At the DFT (r2SCAN) level, YCrOTe2 (C2/m) shows an average second-order on-site IFC of Y atoms of 130 N/m, an average second-order on-site IFC of Cr atoms of 135 N/m, an average second-order on-site IFC of O atoms of 146 N/m and an average second-order on-site IFC of Te atoms of 94 N/m. According to r2SCAN+U, AgFeC$_{2}$O$_{6}$ (R$\bar{3}$, no. 148) has an average second-order on-site IFC of Ag atoms of 55 N/m, an average second-order on-site IFC of Fe atoms of 233 N/m, an average second-order on-site IFC of C atoms of 852 N/m and an average second-order on-site IFC of O atoms of 389 N/m. At the DFT (r2SCAN) level, Mg2TeO5 (C2/c) shows an average second-order on-site IFC of Mg atoms of 169 N/m, an average second-order on-site IFC of Te atoms of 775 N/m and an average second-order on-site IFC of O atoms of 249 N/m. According to DFT (r2SCAN), LiBaZr2F11 (I4/m) has an average second-order on-site IFC of Li atoms of 51 N/m, an average second-order on-site IFC of Ba atoms of 75 N/m, an average second-order on-site IFC of Zr atoms of 452 N/m and an average second-order on-site IFC of F atoms of 125 N/m. At the DFT (r2SCAN) level, RhAuS$_{2}$ (C2/c, no. 15) shows an average second-order on-site IFC of Au atoms of 104 N/m, an average second-order on-site IFC of Rh atoms of 284 N/m and an average second-order on-site IFC of S atoms of 204 N/m. According to r2SCAN+rVV10, InGdBa$_{2}$Se$_{5}$ (Cmc2$_{1}$, no. 36) has an average second-order on-site IFC of Ba atoms of 68 N/m, an average second-order on-site IFC of Gd atoms of 118 N/m, an average second-order on-site IFC of In atoms of 136 N/m and an average second-order on-site IFC of Se atoms of 88 N/m. According to DFT (r2SCAN), Cr$_{2}$As (P4/nmm, no. 129) has an average second-order on-site IFC of Cr atoms of 99 N/m and an average second-order on-site IFC of As atoms of 140 N/m. At the DFT (r2SCAN) level, SrF$_{2}$ (strontium fluoride) (P$\bar{6}$2m, no. 189) shows an average second-order on-site IFC of Sr atoms of 136 N/m and an average second-order on-site IFC of F atoms of 75 N/m.